Simulation summary

At the transition-state theory on RPBE//r²SCAN+rVV10 level, the reaction AsH3(g) + H* → AsH2* + H2(g) (exchange with a surface group; the two bonds swap partners) at a surface Ge atom on H-covered Ge(001)-2×1 (2.56 nm² cell) (remark: not checked against measurements) shows a log10 of the reaction rate per free site in s⁻¹ from the gas at 1 Torr and 300 °C of -13.1, a log10 of the reaction rate per free site in s⁻¹ from the gas at 1 Torr and 400 °C of -10.7 and a log10 of the reaction rate per free site in s⁻¹ from the gas at 1 Torr and 500 °C of -8.8. At the HSE06 level, manganese at an interstitial site in zinc-blende SiGe (an ordered alloy, charge +1, spin 2, about C3v symmetry, nucleus: Si with 4 Ge at 2.39 to 2.40 Å, 4.61 Å from the atom with the most spin, mean of 6 alike) (remark: the isotropic part lacks core polarization) shows a ²⁹Si HFC Axx (principal value of smallest magnitude) of -2.16 MHz, a ²⁹Si principal hyperfine coupling constant (intermediate in magnitude) of -2.27 MHz and a ²⁹Si principal hyperfine coupling constant of largest magnitude of -3.10 MHz. At the optB88-vdW//rev-vdW-DF2 level, HCOOH(ads) → CHOH(ads) + O(ads) on chd-precovered (1.2 nm⁻²) Ru(10-15) (1.69 nm² cell, chd: 1,3-cyclohexadiene) (remark: the same calculation in rev-vdW-DF2 missed its lab check on clean surfaces' barriers; the clean surface was searched harder than the layer; the clean surface's cell may differ in width) shows an ETS(covered) − ETS(clean), both relative to the gas phase of 0.06 eV. According to r²SCAN on rescaled PBEsol geometries, an unsupported (0001) film with a thickness of 2.38 nm, made of cobalt metal [P63/mmc] (number of atomic layers: 12, T: 300 K, transport axis: [1-100]) (remark: not checked against measurements) has a ballistic conductance per unit width G/W of 30.6 G₀/nm, a G_ballistic/A of 0.988 ×10¹⁵ S/m², a Sharvin conductance per unit area relative to the bulk value of 0.960, a fraction of bulk conductivity at the same constant scattering time of 1.02 and a majority-spin fraction of the ballistic conductance of 53 %. According to rev-vdW-DF2, RhF6 on Rh(111) with 7.9 preadsorbed CO per nm² (slab area 1.01 × 10⁻¹⁴ cm² per cell) has a net adsorbate charge (Bader partitioning of the electron density) of -1.23 e, a work function change upon adsorption, ΔΦ of 0.74 eV and a top harmonic vibrational frequency of the adsorbed species of 635 cm^-1. At the r²SCAN level, a Zn atom (bonded to 5 O; 3.68 Å from the defect) at an O vacancy holding one H (charge +1; as H on metal; the missing O was bonded to 3 In; nearest metals In at 2.0 Å, In at 2.0 Å, In at 2.2 Å, Zn at 3.3 Å and In at 3.6 Å) in amorphous In-Zn oxide (In:Zn = 5:1) (remark: such values missed their lab check; a learned potential made the glass) shows a ⁶⁷Zn C_Q of -21.5 MHz and a quadrupolar asymmetry parameter ηQ of 0.25. According to ωB97M-V//r²SCAN+rVV10, the reaction O-H* + O-Co(iPr-amd)* → (O)2Co* + HiPr-amd (later ligand exchange; following O-H* + Co(iPr-amd)2 → O-Co(iPr-amd)* + HiPr-amd; the grafted Co is bonded to one O of the surface; iPr-amd = N,N'-diisopropylacetamidinato) on amorphous SiO2 with 4.1 OH per nm² (1.45 nm² cell) (remark: not checked against measurements; may be largely strain; one patch of a glass that a learned potential made; the reference surface isn't in its lowest form) has an energy required to desorb the gaseous product of 2.36 eV. At the r²SCAN+rVV10 level, the reaction NH2* → NH* + H* (decomposition of an adsorbed fragment; the group's H moves to a surface C atom that is bonded to its site) at two bonded surface atoms (C-NH2 and bare C) on otherwise H-terminated C(110) diamond surface (simulation box cross-sectional area: 1.07 nm2) shows an equilibrium length of the product's newly created H-C bond of 1.09 Å. At the HSE06 on r²SCAN geometries level, an O atom (bonded to 2 In, 1 Ga and 1 Zn at 1.85 to 2.30 Å) in amorphous InGaZnO4 quenched at 3 K/ps (sample 6, generated by quenching, no defect introduced) (remark: such values missed their lab check; a learned potential made the glass) shows an electric quadrupole coupling constant C_Q of the O-17 nucleus of 1.91 MHz. At the PBEsol on HSE06 geometries level, the yttrium-vacancy pair (Y_Al–V_N) in w-aluminium nitride (charge -2, spin 1/2, about Cs symmetry, nucleus: N with 4 Al at 1.88 to 1.90 Å, 6.43 Å from the atom with the most spin, mean of 2 alike) shows an isotropic ¹⁴N hfcc of 2.31 MHz, a dipolar hyperfine coupling T of ¹⁴N (A∥ = A_iso + 2T) of 0.18 MHz, a CQ(¹⁴N) of -0.14 MHz and an integrated spin magnetization in the atom's Voronoi volume of 0.004 electrons. At the HSE06 level, the chlorine-tantalum pair (Cl_O–Ta_Zr) in m-zirconium(IV) oxide (charge -1, spin 1/2, on the O site with 3 Zr at a mean 2.09 Å, about C1 symmetry, nucleus: Zr with 7 O at 2.07 to 2.30 Å, 3.39 Å from the atom with the most spin) (remark: this charge is never the stable one) shows an integrated spin magnetization in the atom's Voronoi volume of 0.004 electrons, a l = 0 projected spin population in the atom's PAW sphere of 0.002 electrons and an integrated d spin density inside the atomic PAW sphere of 0.003 electrons. According to LDA, zinc blende AlN with Be on 4.17% of the cation sites and Ti on 4.17% of the cation sites (stress-free, one quasi-random Al44Be2Ti2N48 cell) (remark: not checked against measurements) has a ΔE relative to wurtzite of 54.4 meV per formula unit.